Q: What does DFT-r2SCAN give for the (11-1) surface of Ca2V2O7(O2) in C2/c (ending in Ca over 2 O)?
A: The vertical relaxation of surface calcium (negative towards the centre of the slab) is -0.33 Å.

Task: estimate the DFT-r2SCAN result for a (100)-oriented surface of columbite MgNb2O6 (top layer half a plane of Mg, then O).
Answer: vertical relaxation of surface magnesium (negative towards the centre of the slab) -0.56 Å

Q: What does DFT-r2SCAN give for a (010)-oriented surface of NbO2 in P21/c (top layer O, then O and Nb)?
A: The vertical relaxation of surface oxygen (negative towards the centre of the slab) is -0.01 Å.

Task: estimate the DFT-r2SCAN result for a (001)-oriented surface of Zr8CN2 in C2/m (top layer Zr4N, then C).
Answer: vertical relaxation of surface nitrogen (negative towards the centre of the slab) -0.05 Å

Task: estimate the DFT-r2SCAN result for the (10-1) surface of KBiP2S6 in P21 (ending in S over 2 S).
Answer: vertical relaxation of surface sulfur (negative towards the centre of the slab) -0.11 Å

Task: estimate the DFT-r2SCAN result for a (101)-oriented surface of InAlP2 in I-42d (top layer half a plane of P, then In).
Answer: vertical relaxation of surface phosphorus (negative towards the centre of the slab) -0.37 Å

Task: estimate the DFT-r2SCAN result for a (001)-oriented surface of FeB-type LaCu (top layer LaCu, then LaCu).
Answer: vertical relaxation of surface lanthanum (negative towards the centre of the slab) -0.14 Å and vertical relaxation of surface copper (negative towards the centre of the slab) -0.28 Å

Task: estimate the r2SCAN+rVV10 result for a (100)-oriented surface of In2SiS3 in P-1 (top layer In, then S).
Answer: vertical relaxation of surface indium (negative towards the centre of the slab) -0.39 Å

Q: What does r2SCAN+rVV10 give for a (110)-oriented surface of rock-salt NdBi (top layer half a plane of NdBi, then NdBi)?
A: The vertical relaxation of surface neodymium (negative towards the centre of the slab) is -0.26 Å and the vertical relaxation of surface bismuth (negative towards the centre of the slab) is 0.03 Å.

Q: What does DFT-r2SCAN give for a (010)-oriented surface of Pt6B in C2/c (top layer half a plane of Pt, then 2 Pt)?
A: The vertical relaxation of surface platinum (negative towards the centre of the slab) is -0.44 Å.

Task: estimate the r2SCAN+rVV10 result for a (10-10)-oriented surface of NH4In(HPO3)2 in P63mc (top layer O, then HP (out of NH2InP), 2 O, 2 H, NHIn (out of NH2InP), O, 2 O, H and H2P2).
Answer: vertical relaxation of surface oxygen (negative towards the centre of the slab) -1.13 Å

Task: estimate the DFT-r2SCAN result for a (110)-oriented surface of AuCu3-type ScIn3 (top layer half a plane of ScIn, then 2 In).
Answer: vertical relaxation of surface scandium (negative towards the centre of the slab) -0.31 Å and vertical relaxation of surface indium (negative towards the centre of the slab) 0.08 Å

Task: estimate the DFT-r2SCAN result for the (100) surface of Ni4Ge3Si in P21/m (ending in half a plane of Ni over Ni).
Answer: vertical relaxation of surface nickel (negative towards the centre of the slab) -0.14 Å

Task: estimate the DFT-r2SCAN result for the (201) surface of Mg3N2 in Ia-3 (ending in half a plane of Mg over Mg (out of Mg2N), N, MgN (out of Mg2N), half a plane of Mg and Mg).
Answer: vertical relaxation of surface magnesium (negative towards the centre of the slab) -0.26 Å

Task: estimate the DFT-r2SCAN result for the (101) surface of BiCuW2O8 in P-1 (ending in O over O and O).
Answer: vertical relaxation of surface oxygen (negative towards the centre of the slab) -0.02 Å

Q: What does DFT-r2SCAN give for a (110)-oriented surface of SrAg2V4O12 in P4/nbm (top layer half a plane of SrAg, then 2 O)?
A: The vertical relaxation of surface strontium (negative towards the centre of the slab) is -0.46 Å and the vertical relaxation of surface silver (negative towards the centre of the slab) is -1.27 Å.

Q: What does DFT-r2SCAN give for the (10-1) surface of CsDyMo2O8 in P2/c (ending in half a plane of O over O)?
A: The vertical relaxation of surface oxygen (negative towards the centre of the slab) is 0.27 Å.

Task: estimate the r2SCAN+rVV10 result for a (11-1)-oriented surface of C14H8AgN5 in C2/c (top layer 2 H, then 2 C).
Answer: vertical relaxation of surface hydrogen (negative towards the centre of the slab) -0.26 Å

Q: What does r2SCAN+rVV10 give for a (100)-oriented surface of CdTe (top layer half a plane of Cd, then Te)?
A: The vertical relaxation of surface cadmium (negative towards the centre of the slab) is -1.51 Å.

Q: What does r2SCAN+rVV10 give for a (010)-oriented surface of Sc(NH3)Br3 in P-1 (top layer Br, then Br)?
A: The vertical relaxation of surface bromine (negative towards the centre of the slab) is -0.01 Å.

Q: What does DFT-r2SCAN give for a (116)-oriented surface of TiAl2 in I41/amd (top layer TiAl2, then TiAl2)?
A: The vertical relaxation of surface titanium (negative towards the centre of the slab) is -0.12 Å and the vertical relaxation of surface aluminum (negative towards the centre of the slab) is 0.14 Å.

Task: estimate the DFT-r2SCAN result for a (101)-oriented surface of Zr2Te in Pnma (top layer Zr, then Zr, Zr, 2 Te and Zr).
Answer: vertical relaxation of surface zirconium (negative towards the centre of the slab) -0.03 Å

Q: What does DFT-r2SCAN give for a (0001)-oriented surface of hcp Fe (top layer Fe, then Fe)?
A: The vertical relaxation of surface iron (negative towards the centre of the slab) is -0.06 Å.

Task: estimate the DFT-r2SCAN result for a (100)-oriented surface of ScTaGe in P4/nmm (top layer ScTaGe, then ScTaGe).
Answer: vertical relaxation of surface scandium (negative towards the centre of the slab) -0.12 Å, vertical relaxation of surface tantalum (negative towards the centre of the slab) -0.06 Å and vertical relaxation of surface germanium (negative towards the centre of the slab) -0.04 Å